r2SCAN+U run on Ni9O10 (C2/m) finished: crystallographic density Dx = 6.36 g/cm^3, DOS at the Fermi level = 0.16 per eV per atom
PBE run on TiGdSi2 (Pmn21) finished: mean atomic volume = 18 A^3/atom
r2SCAN+U run on MnClF2 (P4/mbm) finished: max. atomic moment = 3.47 μ_B, saturation magnetisation μ_0M_s = 0.68 T, spin polarization ratio at the Fermi energy (absolute value) = 100 %, min(E_non-FM) − EFM = 76 meV per magnetic atom
r²SCAN run on GdHTe (P63/mmc) finished: calculated minimum direct energy gap = 2.01 eV